low quartz (SiO$_2$)
functional: WC
remark: doubtful: it includes the strain energy of another functional's geometry
energy relative to the Cc structure: 2.80 meV/atom

B1 ZrC
functional: RPBE
elastic constant C44: 153.7 GPa
experimental value: C44 159.3 GPa (cubic, single crystal, 298 K)